First-principles data

According to hybrid DFT (HSE06), the P21/c monoclinic phase of Hf₀.₇₅Zr₀.₂₅O₂ with Ga dopants at 12.5% of cation sites and charge-neutralizing O vacancies at 3.12% of sites (stress-free, one quasi-random Hf21Zr7Ga4O62 cell) (remark: not checked against measurements) has a smallest pseudocubic lattice constant of 5.112 angstrom, an intermediate pseudocubic lattice parameter of 5.129 angstrom and a longest pseudocubic lattice parameter of 5.328 angstrom.
At the DFT (r2SCAN) level, Ga incorporated on the Mg sublattice (GaMg) in rock-salt MgO (net spin 1 μB at charge 0 and 0 μB at charge -1) (remark: one charge is never the lowest (negative U); this method missed its lab check) shows an E(−/0) - E_VBM of 4.72 eV and an E_CBM - E(−/0) of 0.97 eV.